Calculated properties

compound; symmetry; functional; result
AgLaPF; P4/nmm; DFT (r2SCAN); "phosphorus 3p occupation number per atom 4.0; P 3p-band center vs. VBM (occupied states) -2.61 eV; fluorine 2p occupation number per atom 5.5; F 2p-band center vs. VBM (occupied states) -7.10 eV"
In2ZnHf3; P4/mmm; DFT (r2SCAN); "indium 5p occupation number per atom 2.3; normalized first moment of the occupied In 5p projected density of states about E_F -3.20 eV"
In3Pd2Sr2; C2/m; DFT (r2SCAN); "palladium 4d occupation number per atom 9.4; normalized first moment of the occupied Pd 4d projected density of states about E_F -3.06 eV; indium 5s occupation number per atom 1.3; normalized first moment of the occupied In 5s projected density of states about E_F -5.59 eV; indium 5p occupation number per atom 2.4; normalized first moment of the occupied In 5p projected density of states about E_F -2.42 eV"
Ga5PdSc6; Cmmm; DFT (r2SCAN); "gallium 4p occupation number per atom 2.5; normalized first moment of the occupied Ga 4p projected density of states about E_F -2.62 eV"